Calculated properties

NbB2 [P6/mmm], K migration by the vacancy mechanism, on Nb's site, paired with a vacancy of Nb
functional: optB86b-vdW on r2SCAN geometries
remark: the same calculation in r2SCAN missed its lab check
activation energy of diffusion at a fixed vacancy concentration: 6.11 eV

zinc-blende GaP [F-43m], Rh on Ga's site, net spin 0 μB at charge +2 and 1 μB at charge +1
functional: DD-r2SCAN
transition level above valence band (+2/+1): 0.12 eV
transition level below conduction band (+2/+1): 2.23 eV

otherwise H-covered Ge(001)-2×1, reaction CH3* + H* → CH4(g) (recombinative desorption) at neighbouring atoms of two dimers in one row (Ge-CH3 and Sn-H), 2.56 nm² cell
functional: transition-state theory on HSE06-D3(BJ)//r2SCAN+rVV10
remark: r2SCAN+rVV10 missed its lab check on barriers
log10 of the rate constant of crossing the barrier in s⁻¹ (300 °C): -7.1
log10 of the rate constant of crossing the barrier in s⁻¹ (400 °C): -4.1
log10 of the rate constant of crossing the barrier in s⁻¹ (500 °C): -1.9

gas-phase ligand exchange Ir(Me-amd)(CO)2 + Zn(C2H5)2 → Ir(C2H5)(CO)2 + Zn(Me-amd)(C2H5), Me-amd: N,N'-dimethylacetamidinate
functional: ωB97X-D3(BJ)
reaction entropy at 298 K and 1 bar: -6.8 J/(mol K)
zero-point contribution to the reaction enthalpy: -3.5 kJ/mol

low quartz (silicon dioxide), boron on the silicon site adjacent to magnesium on the silicon site (BSi–MgSi), charge -1, atom: B with 3 O at 1.36 to 1.38 Å, part of the defect
functional: PBEsol ΔSCF on r2SCAN geometries
remark: such values missed their lab check, which had only other elements
core-level B 1s binding-energy shift (relative to B on Si's site at charge -1): 0.95 eV

diamond-cubic germanium [Fd-3m], cobalt at an interstitial site (Co_i), 1 × 10^20 defects per cm^3, each with charge +1 and 2 unpaired electrons, no phonon scattering by free carriers
functional: PBEsol (partly with r2SCAN force constants) + T-matrix and Boltzmann transport
remark: the same calculation in r2SCAN missed its lab check on dopants that give free carriers; leaves out scattering by the defect's spin or reorientation; the host's gap nearly or wholly closes in this functional; sensitive to a small gap between the defect's levels
lattice thermal conductivity at 200 K: 48.9 W/(m K)
lattice thermal conductivity at 400 K: 25.8 W/(m K)
lattice thermal conductivity at 600 K: 17.3 W/(m K)

W [Im-3m], Mn on W's site at the 1/2⟨111⟩ 71° mixed dislocation, Burgers vector 1/2⟨111⟩, line along ⟨111⟩, glide plane (110), one defect per 8.2 Å of line
functional: r2SCAN on PBEsol geometries
remark: this method missed its lab check; relaxed with another moment than this method's
binding energy to the dislocation (positive if they attract): 0.86 eV

bare TiN(100), Si atom (bonded to Ti of the surface) of intact adsorbed SiI4, coverage 0.86 per nm²
functional: r2SCAN+rVV10
remark: partly dissociated, with a bond stretched by over 18%; at best metastable, as a reacted form is lower
bond length Si-Ti (to the surface): 2.68 Å
height above the adsorbate-free surface's top heavy atom: 2.6 Å

rhodium monosilicide [Pnma], sodium on the rhodium site (NaRh)
functional: optB86b-vdW on r2SCAN geometries
remark: not checked against measurements
solution energy (against bulk Na and bulk Rh): 3.42 eV

one adsorbed Os atom at a B-type step (triangular, {111}-like step face) on Os(0001)
functional: transition-state theory on RPBE with r2SCAN+rVV10's prefactor
remark: the same calculation in r2SCAN+rVV10 missed its lab check on barriers
rate per path of hopping along the step's foot (25 °C): 0.00013 s⁻¹
rate per path of hopping along the step's foot (100 °C): 0.20 s⁻¹
rate per path of hopping along the step's foot (250 °C): 850 s⁻¹
rate per path of hopping along the step's foot (400 °C): 87000 s⁻¹

amorphous oxide with a metal composition of In:Ga:Zn = 2:3:1, O atom (of a hydroxyl; neighbours In at 2.09 Å (which has 6 O), Ga at 2.15 Å (5 O), In at 2.29 Å (6 O); H at 0.978 Å; 0.98 Å from the defect) at interstitial H (charge +1; as a hydroxyl; nearest metals Ga at 2.5 Å, In at 2.6 Å, Ga at 2.7 Å, In at 2.9 Å and Ga at 2.9 Å)
functional: HSE06 on r2SCAN geometries
remark: such values missed their lab check; a learned potential made the glass
quadrupole coupling C_Q of ¹⁷O: -6.16 MHz
field-gradient asymmetry η: 0.33

bare Cu2O(111), ordered monolayer of the carboxylic acid C12H25NO2 (R-COOH → RCOO* + H*, R = 11-aminoundecyl, H* on a surface anion), 3.23 molecules per nm², 1 per cell
functional: rev-vdW-DF2
remark: this kind of calculation missed its lab check; such tilts were far too large; a non-stoichiometric surface may be more stable; protons moved, so the layer isn't quite the equation's product; includes a rearrangement of the surface
tilt of the tails from the surface normal: 52 degrees